First-principles data

## pseudocubic Si₃P₄ (P4̄3m)
HSE06 with spin–orbit coupling results
undoped carriers of each sign (600 K): 7e+15 per cm³
undoped carriers of each sign (900 K): 3.9e+17 per cm³

## tetragonal Ba₂ZnN₂ (I4/mmm)
HSE06 with spin–orbit coupling results
undoped carriers of each sign (600 K): 8.5e+14 per cm³
undoped carriers of each sign (900 K): 9.6e+16 per cm³

## Ag2GeTe3 (Cmc21)
HSE06 with spin–orbit coupling results
undoped carriers of each sign (300 K): 4.2e+14 per cm³
undoped carriers of each sign (600 K): 1.7e+17 per cm³
undoped carriers of each sign (900 K): 2.6e+18 per cm³

## BaCu2GeSeS3 (P1)
r2SCAN with spin–orbit coupling results
remark: The undoped crystal's own electrons and holes change the coefficient by 10 μV/K or more up to 10¹⁸ per cm³ at 900 K, and the second set's often at heavier doping and lower temperature too. Those values hang on the gap, and on giving electrons and holes the same relaxation time. r2SCAN usually makes a gap too narrow. HSE06 gives these bands a gap of 1.60 eV
undoped carriers of each sign (600 K): 1.5e+16 per cm³
undoped carriers of each sign (900 K): 3.8e+17 per cm³

## monoclinic YSe₂ (P2₁/c)
HSE06 with spin–orbit coupling results
undoped carriers of each sign (300 K): 5e+14 per cm³
undoped carriers of each sign (600 K): 2.5e+17 per cm³
undoped carriers of each sign (900 K): 2.5e+18 per cm³

## orthorhombic TlP₅ (Pmc2₁)
HSE06 with spin–orbit coupling results
undoped carriers of each sign (900 K): 7.3e+15 per cm³

## tetragonal In₄GeS₃ (I4/mmm)
r2SCAN with spin–orbit coupling results
remark: The undoped crystal's own electrons and holes change the coefficient by 10 μV/K or more up to 10²¹ per cm³ at 300 K, up to 10²¹ at 600 K and up to 10²¹ at 900 K, and the second set's often at heavier doping and lower temperature too. Those values, of which some even have their sign reversed, hang on the overlap, and on giving electrons and holes the same relaxation time. r2SCAN can close a real gap. HSE06 gives these bands no gap
undoped carriers of each sign (300 K): 4.2e+21 per cm³
undoped carriers of each sign (600 K): 4.3e+21 per cm³
undoped carriers of each sign (900 K): 4.3e+21 per cm³

## ottemannite Sn₂S₃
r2SCAN with spin–orbit coupling results
remark: The undoped crystal's own electrons and holes change the coefficient by 10 μV/K or more up to 10¹⁹ per cm³ at 900 K, and the second set's often at heavier doping and lower temperature too. Those values hang on the gap, and on giving electrons and holes the same relaxation time. r2SCAN usually makes a gap too narrow. HSE06 gives these bands a gap of 1.24 eV
undoped carriers of each sign (600 K): 5.9e+16 per cm³
undoped carriers of each sign (900 K): 1.6e+18 per cm³

## orthorhombic CuHg₂AlTe₄ (Pmn2₁)
HSE06 with spin–orbit coupling results
undoped carriers of each sign (600 K): 3e+15 per cm³
undoped carriers of each sign (900 K): 8.9e+16 per cm³

## defect chalcopyrite CdIn₂Te₄
HSE06 with spin–orbit coupling results
undoped carriers of each sign (900 K): 3.5e+15 per cm³

## cubic Ag₃TaTe₄ (P4̄3m)
HSE06 with spin–orbit coupling results
undoped carriers of each sign (900 K): 3.8e+15 per cm³

## Ba4Sn2O (P21/m)
r2SCAN with spin–orbit coupling results
remark: The undoped crystal's own electrons and holes change the coefficient by 10 μV/K or more up to 10²⁰ per cm³ at 300 K, up to 10²⁰ at 600 K and up to 10²⁰ at 900 K, and the second set's often at heavier doping and lower temperature too. Those values, of which some even have their sign reversed, hang on the overlap, and on giving electrons and holes the same relaxation time. r2SCAN can close a real gap. HSE06 gives these bands no gap
undoped carriers of each sign (300 K): 4.9e+19 per cm³
undoped carriers of each sign (600 K): 1.2e+20 per cm³
undoped carriers of each sign (900 K): 2.1e+20 per cm³

## α-MoSi₂
HSE06 with spin–orbit coupling results
undoped carriers of each sign (300 K): 5.4e+20 per cm³
undoped carriers of each sign (600 K): 5.5e+20 per cm³
undoped carriers of each sign (900 K): 5.6e+20 per cm³

## SrSi7P10 (P1)
HSE06 with spin–orbit coupling results
undoped carriers of each sign (900 K): 3.3e+16 per cm³

## CuNbF6 (Fm-3m)
r2SCAN with spin–orbit coupling results
remark: The undoped crystal's own electrons and holes change the coefficient by 10 μV/K or more up to 10¹⁹ per cm³ at 600 K and up to 10²⁰ at 900 K, and the second set's often at heavier doping and lower temperature too. Those values hang on the gap, and on giving electrons and holes the same relaxation time. r2SCAN usually makes a gap too narrow. HSE06 gives these bands a gap of 1.89 eV
undoped carriers of each sign (300 K): 8.5e+15 per cm³
undoped carriers of each sign (600 K): 1.2e+19 per cm³
undoped carriers of each sign (900 K): 1.5e+20 per cm³

## tetragonal Mg₂SnSiAs₄ (I4̄)
HSE06 with spin–orbit coupling results
undoped carriers of each sign (900 K): 4.9e+14 per cm³